Calculated properties

Q: What does transition-state theory on rev-vdW-DF2//r2SCAN+rVV10 (no better than guessing on published processes) give for the initial uptake of HfCl4 after the inhibitor 1-hexene (100 Pa; a layer with a one-molecule gap in each cell wherever it stays) on bare W(110) versus amorphous SiO2 with 4.1 OH per nm² (precursor at 10 Pa) (remark: this method missed its lab check on sticking probabilities; first steps on ideal surfaces, not a film's selectivity; one patch of a glass that a learned potential made; the limits are for a further step that takes 1 s or no time; the slab has a lower form; this approach missed its lab check on selectivity; uptake on SiO2 is rough; uptake on W(110) is rough)?
A: The lower limit of log10 of the uptake rate on W(110) over that on SiO2 (150 °C) is -2.9, the lower limit of log10 of the uptake rate on W(110) over that on SiO2 (250 °C) is -5.4, the lower limit of log10 of the uptake rate on W(110) over that on SiO2 (350 °C) is -6.7, the upper limit of log10 of the uptake rate on W(110) over that on SiO2 (150 °C) is -1.5, the upper limit of log10 of the uptake rate on W(110) over that on SiO2 (250 °C) is -1.6 and the upper limit of log10 of the uptake rate on W(110) over that on SiO2 (350 °C) is -1.4.